Calculated properties

Calculations on MoNi3 (space group Pmmn) with r2SCAN yield a formation enthalpy of -0.05 eV/atom.
Calculations on Cs2Rb4O (space group I4/mmm) with r2SCAN yield a formation enthalpy of -0.45 eV/atom.
With r2SCAN+D4, we obtain for SiSe (space group Cmcm) a G of 19 GPa and a modulus of elasticity in tension of 47 GPa.
Calculations on MgFeCrO4 (space group P4122) with r2SCAN+U yield a cell volume per atom of 10.3 Å³/atom.
Calculations on Dy3CS2 (space group C2/m) (spin-orbit: if heavy) with linear response in r2SCAN yield a r2SCAN electron-phonon coupling constant λ including any spin-orbit correction of 0.34.
With HSE06, we obtain for Zn3SbI3 (space group Pm) (carriers: both) a Nv*K* for holes (HSE06) of 2.1, an assured p-type complexity factor at the HSE06 level of 2.1, a minimum vertical separation between the two highest valence bands near the VBM (HSE06) of 0.52 eV and an average effective mass of the heavier carrier (HSE06) of 0.337 mₑ.
With DD-r2SCANH with spin-orbit coupling, we obtain for SnGe2O6 (space group C2/c) a bandgap difference (lowest direct − fundamental, DD-r2SCANH) of 0.11 eV.
With r2SCAN, we obtain for a Ta3Zn2N(110) slab (space group P4132) a surface energy γ of 2.57 J m⁻².
Calculations on a CsBeCl3(01-15) slab (space group R3m) with r2SCAN+rVV10 yield a surface energy γ of 0.17 J m⁻².
With r2SCAN, we obtain for HfNi2Si2 (space group I4/mmm) a G of 86 GPa and a modulus of elasticity in tension of 225 GPa.
With r2SCAN, we obtain for Hf3Fe8Ga (space group P3m1) a bulk elastic modulus of 149 GPa.
Calculations on perovskite yttrium chromite with HSE06 (remark: with a line 96% as strong at 470 cm⁻¹) yield a strongest IR peak position in HSE06 of 412 cm⁻¹.
Calculations on InGaTe3 (space group Cc) with r2SCAN yield a lattice thermal conductivity along the a axis at 300 K from the Boltzmann transport equation with r2SCAN of 2.02 W/mK, a κ_lat,b (300 K, BTE, r2SCAN) of 1.49 W/mK, a lattice thermal conductivity along the c axis at 300 K (BTE, r2SCAN) of 2.03 W/mK, a κ-weighted median phonon MFP (r2SCAN, BTE, 300 K) of 61.7 nm, an isotopically pure average lattice thermal conductivity at 300 K (r2SCAN, BTE) of 1.91 W/mK and a r2SCAN BTE 4ph share of heat-carrying phonon scattering at T = 300 K of 17.5 %.
Calculations on TlTeS (space group P1) with HSEsol yield a theoretical minimum direct band gap of 1.29 eV, a density of 6.79 g/cm³ and an energy relative to the most stable decomposition products of 28 meV atom⁻¹.
With r2SCAN with the coupling to phonons, we obtain for LiCa3Ni (space group Pnma) (spin-orbit: if heavy) a linear specific heat coefficient γel (r2SCAN, incl. any SOC correction) of 7.24 mJ/(mol K²).
Calculations on iron thioaluminate (space group P-3m1) (temperature: 300, mass of: Al, mass: 69.7) with Boltzmann equation in r2SCAN+rVV10, with Al's mass set to 69.7 (remark: without scattering by spins) yield a κl,avg (300 K, BTE, r2SCAN, mass of one element modified) of 7.81 W/mK, a r2SCAN Boltzmann-transport lattice thermal conductivity κl along the best-conducting direction at 300 K after mass substitution on one element of 10.86 W/mK, a κ_lat along the lowest-conductivity axis (T = 300 K, BTE, r²SCAN, mass of one atomic species changed) of 1.70 W/mK, a lattice thermal conductivity anisotropy κ_max/κ_min at 300 K with one element's mass changed (BTE, r2SCAN) of 6.40, a κ_lat (avg., isotopically pure, 300 K, r2SCAN-BTE, mass of one element modified) of 7.85 W/mK and a κL along a at 300 K (BTE, r2SCAN, one element's mass modified) of 10.86 W/mK.